Crystal  Space group  Theory  Calculated largest E_g near the Fermi energy [eV]  Calculated gap between the highest occupied and lowest unoccupied levels [eV]
NaFeSO4F  P-1  DFT-r2SCAN  1.884  1.363